DFT results

[DFT (r2SCAN)] amorphous InGaZnO_x (In/Ga/Zn molar ratio 2/2/1), O atom (bonded to 2 In and 1 Zn at 1.85 to 2.07 Å), pristine, quenched model 6 (remark: such values missed their lab check; a learned potential made the glass): ¹⁷O quadrupole coupling constant (C_Q) = 4.36 MHz, η_Q = 0.29
[LAK on r2SCAN geometries] amorphous InGaZnO_x (In/Ga/Zn molar ratio 4/2/3), O atom (bonded to 2 In and 2 Zn; 3.50 Å from the defect) at interstitial H (charge -1; as a hydroxyl; nearest metals Zn at 2.3 Å, Ga at 2.5 Å, Zn at 2.6 Å, In at 2.8 Å and Zn at 2.9 Å) (remark: such values missed their lab check; a learned potential made the glass; it may ionize in a larger cell; metals trap two of the electrons, and in HSE06 such forms are almost never as stable as charge +1; includes a lasting rearrangement of the glass): ¹⁷O quadrupole coupling constant (C_Q) = 4.02 MHz
[DFT (r2SCAN)] amorphous Ga2O3, O atom (bonded to 3 Ga; 3.51 Å from the defect) at an O vacancy holding two H (charge 0; as two H on metals; the missing O was bonded to 4 Ga; nearest metals Ga at 1.8 Å, Ga at 2.1 Å, Ga at 2.2 Å, Ga at 2.3 Å and Ga at 3.2 Å) (remark: such values missed their lab check; a learned potential made the glass): ¹⁷O quadrupole coupling constant (C_Q) = 6.98 MHz, η_Q = 0.39
[DFT (r2SCAN)] amorphous InGaZnO_x (In/Ga/Zn molar ratio 2/1/3), O atom (bonded to 2 In, 1 Ga and 1 Zn at 1.85 to 2.43 Å), pristine, quenched model 2 (remark: such values missed their lab check; a learned potential made the glass): ¹⁷O quadrupole coupling constant (C_Q) = 2.46 MHz, η_Q = 0.28
[HSE06 on r2SCAN geometries] amorphous InGaZnO_x (In/Ga/Zn molar ratio 3/1/1), O atom (bonded to 2 In and 1 Ga; 2.65 Å from the defect) at interstitial H (charge -1; as H on metal; nearest metals In at 1.8 Å, Ga at 1.8 Å, In at 3.1 Å, Ga at 3.1 Å and In at 3.4 Å) (remark: such values missed their lab check; a learned potential made the glass; usually not the lowest form at this charge): ¹⁷O quadrupole coupling constant (C_Q) = 5.23 MHz
[HSE06 on r2SCAN geometries] a-InGaZnO4, O atom (bonded to 1 In, 1 Ga and 1 Zn; 2.71 Å from the defect) at interstitial H (charge -1; as H on metal; nearest metals In at 1.8 Å, In at 2.0 Å, Ga at 3.0 Å, Ga at 3.0 Å and In at 3.1 Å) (remark: such values missed their lab check; a learned potential made the glass; usually not the lowest form at this charge; includes a lasting rearrangement of the glass; the sign means little, as η is near 1): ¹⁷O quadrupole coupling constant (C_Q) = 4.74 MHz
[HSE06 on r2SCAN geometries] amorphous InGaZnO_x (In/Ga/Zn molar ratio 1/3/6), O atom (bonded to 1 Ga and 3 Zn at 1.86 to 2.03 Å), pristine, quenched model 2 (remark: such values missed their lab check; a learned potential made the glass): ¹⁷O quadrupole coupling constant (C_Q) = -1.76 MHz
[HSE06 on r2SCAN geometries] In-Ga-O in the amorphous phase (In:Ga at. ratio 1:1), O atom (bonded to 1 In and 2 Ga; 2.96 Å from the defect) at an O vacancy holding two H (charge +2; as one H on metal and a hydroxyl; the missing O was bonded to 1 In and 2 Ga; nearest metals Ga at 1.6 Å, In at 2.1 Å, Ga at 2.7 Å, Ga at 3.0 Å and In at 3.2 Å) (remark: such values missed their lab check; a learned potential made the glass): ¹⁷O quadrupole coupling constant (C_Q) = 3.46 MHz
[HSE06 on r2SCAN geometries] In-Ga-O in the amorphous phase (In:Ga at. ratio 1:5), O atom (bonded to 3 Ga at 1.82 to 2.04 Å), pristine, quenched model 1 (remark: such values missed their lab check; a learned potential made the glass): ¹⁷O quadrupole coupling constant (C_Q) = 5.94 MHz
[LAK on r2SCAN geometries] amorphous InGaZnO_x (In/Ga/Zn molar ratio 4/1/1), O atom (bonded to 2 In and 2 Ga; 3.35 Å from the defect) at an O vacancy (charge +2; the missing O was bonded to 2 In and 2 Ga; nearest metals Ga at 2.2 Å, In at 2.3 Å, In at 2.5 Å, Ga at 2.8 Å and Zn at 3.3 Å) (remark: such values missed their lab check; a learned potential made the glass; includes a lasting rearrangement of the glass): ¹⁷O quadrupole coupling constant (C_Q) = 3.69 MHz
[DFT (r2SCAN)] amorphous InGaZnO_x (In/Ga/Zn molar ratio 3/1/2), O atom (bonded to 3 In and 1 Zn; 3.32 Å from the defect) at interstitial H (charge -1; as H on metal; nearest metals In at 1.7 Å, Ga at 2.9 Å, In at 3.0 Å, In at 3.4 Å and In at 3.4 Å) (remark: such values missed their lab check; a learned potential made the glass; usually not the lowest form at this charge): ¹⁷O quadrupole coupling constant (C_Q) = 2.29 MHz, η_Q = 0.32
[HSE06 on r2SCAN geometries] Ga-Zn-O in the amorphous phase (Ga:Zn at. ratio 1:2), O atom (bonded to 1 Ga and 2 Zn; 1.58 Å from the defect) at interstitial H (charge -1; as a hydroxyl; nearest metals Zn at 2.4 Å, Ga at 2.4 Å, Zn at 2.4 Å, Zn at 2.7 Å and Zn at 2.7 Å) (remark: such values missed their lab check; a learned potential made the glass; metals trap two of the electrons, and in HSE06 such forms are almost never as stable as charge +1): ¹⁷O quadrupole coupling constant (C_Q) = 3.74 MHz
[LAK on r2SCAN geometries] amorphous InGaZnO_x (In/Ga/Zn molar ratio 1/3/2), O atom (bonded to 2 Ga and 1 Zn; 3.58 Å from the defect) at interstitial H (charge +1; as a hydroxyl; nearest metals Ga at 2.4 Å, Ga at 2.5 Å, Ga at 2.5 Å, Ga at 2.7 Å and In at 3.2 Å) (remark: such values missed their lab check; a learned potential made the glass): ¹⁷O quadrupole coupling constant (C_Q) = 4.99 MHz
[r2SCAN with semicore states] amorphous InGaZnO_x (In/Ga/Zn molar ratio 1/1/2), O atom (bonded to 1 In, 1 Ga and 2 Zn at 1.82 to 2.24 Å), pristine, quenched model 4 (remark: such values missed their lab check; a learned potential made the glass): ¹⁷O quadrupole coupling constant (C_Q) = 3.36 MHz
[HSE06 on r2SCAN geometries] In-Ga-O in the amorphous phase (In:Ga at. ratio 1:2), O atom (bonded to 2 In and 1 Ga; 2.65 Å from the defect) at an O vacancy holding one H (charge -1; as H on metal; the missing O was bonded to 4 In; nearest metals In at 2.0 Å, In at 2.1 Å, In at 2.2 Å, In at 2.8 Å and Ga at 3.3 Å) (remark: such values missed their lab check; a learned potential made the glass; metals trap two of the electrons, and in HSE06 such forms are almost never as stable as charge +1): ¹⁷O quadrupole coupling constant (C_Q) = 5.04 MHz
[DFT (r2SCAN)] amorphous InGaZnO_x (In/Ga/Zn molar ratio 3/2/1), O atom (bonded to 2 In, 1 Ga and 1 Zn; to 1 In, 1 Ga and 1 Zn without the defect; 3.71 Å from the defect) at an O vacancy (charge 0; the missing O was bonded to 2 In and 1 Zn; nearest metals In at 1.6 Å, In at 2.3 Å, Ga at 2.8 Å, Zn at 2.9 Å and Ga at 3.4 Å) (remark: such values missed their lab check; a learned potential made the glass): ¹⁷O quadrupole coupling constant (C_Q) = 3.74 MHz, η_Q = 0.47
[LAK on r2SCAN geometries] In-Zn-O in the amorphous phase (In:Zn at. ratio 1:3), O atom (bonded to 3 In and 1 Zn; 3.58 Å from the defect) at an O vacancy holding two H (charge 0; as two H on metals; the missing O was bonded to 1 In and 3 Zn; nearest metals Zn at 2.1 Å, Zn at 2.1 Å, Zn at 2.3 Å, In at 2.3 Å and Zn at 3.2 Å) (remark: such values missed their lab check; a learned potential made the glass): ¹⁷O quadrupole coupling constant (C_Q) = 3.18 MHz
[DFT (r2SCAN)] amorphous InGaZnO_x (In/Ga/Zn molar ratio 5/1/3), O atom (bonded to 3 In and 1 Ga at 1.92 to 2.41 Å), pristine, quenched model 3 (remark: such values missed their lab check; a learned potential made the glass): ¹⁷O quadrupole coupling constant (C_Q) = -2.06 MHz, η_Q = 0.36
[DFT (r2SCAN)] amorphous InGaZnO_x (In/Ga/Zn molar ratio 1/4/1), O atom (bonded to 1 In and 2 Ga at 1.82 to 2.14 Å), pristine, quenched model 1 (remark: such values missed their lab check; a learned potential made the glass): ¹⁷O quadrupole coupling constant (C_Q) = 5.58 MHz, η_Q = 0.47
[LAK on r2SCAN geometries] amorphous InGaZnO_x (In/Ga/Zn molar ratio 10/1/1), O atom (bonded to 4 In; 2.73 Å from the defect) at an O vacancy holding one H (charge +1; as H on metal; the missing O was bonded to 3 In; nearest metals In at 1.9 Å, In at 2.2 Å, In at 2.8 Å, In at 3.3 Å and In at 3.6 Å) (remark: such values missed their lab check; a learned potential made the glass): ¹⁷O quadrupole coupling constant (C_Q) = 2.04 MHz
[LAK on r2SCAN geometries] amorphous In-Ga-Zn oxide (In:Ga:Zn = 5:1:6), O atom (bonded to 1 In and 3 Zn; 3.51 Å from the defect) at an O vacancy holding one H (charge -1; as H on metal; the missing O was bonded to 1 In, 1 Ga and 2 Zn; nearest metals Zn at 1.9 Å, Ga at 1.9 Å, In at 2.2 Å, Zn at 2.3 Å and Zn at 3.4 Å) (remark: such values missed their lab check; a learned potential made the glass; it may ionize in a larger cell; metals trap two of the electrons, and in HSE06 such forms are almost never as stable as charge +1): ¹⁷O quadrupole coupling constant (C_Q) = -0.83 MHz
[HSE06 on r2SCAN geometries] amorphous InGaZnO_x (In/Ga/Zn molar ratio 2/3/1), O atom (bonded to 2 Ga and 2 Zn; 2.64 Å from the defect) at an O vacancy holding one H (charge -1; as H on metal; the missing O was bonded to 1 In and 2 Ga; nearest metals Ga at 2.0 Å, In at 2.1 Å, Ga at 2.2 Å, Ga at 2.6 Å and Ga at 3.4 Å) (remark: such values missed their lab check; a learned potential made the glass; it may ionize in a larger cell; metals trap two of the electrons, and in HSE06 such forms are almost never as stable as charge +1): ¹⁷O quadrupole coupling constant (C_Q) = -2.03 MHz
[DFT (r2SCAN)] amorphous In-Zn oxide (In:Zn = 1:5), O atom (neighbours Zn at 1.97 Å (which has 4 O), Zn at 1.98 Å (4 O), Zn at 2.00 Å (3 O), In at 2.14 Å (5 O); 3.66 Å from the defect) at an O vacancy (charge 0; the missing O was bonded to 1 In and 3 Zn; nearest metals Zn at 1.6 Å, Zn at 1.7 Å, In at 2.2 Å, Zn at 2.6 Å and Zn at 3.1 Å) (remark: such values missed their lab check; a learned potential made the glass): ¹⁷O quadrupole coupling constant (C_Q) = -3.13 MHz, η_Q = 0.52
[LAK on r2SCAN geometries] amorphous InGaZnO_x (In/Ga/Zn molar ratio 1/2/1), O atom (bonded to 1 In, 2 Ga and 1 Zn; 2.94 Å from the defect) at interstitial H (charge -1; as H on metal; nearest metals Ga at 1.6 Å, Ga at 2.4 Å, Ga at 2.7 Å, Ga at 2.8 Å and Zn at 3.4 Å) (remark: such values missed their lab check; a learned potential made the glass; usually not the lowest form at this charge): ¹⁷O quadrupole coupling constant (C_Q) = 1.70 MHz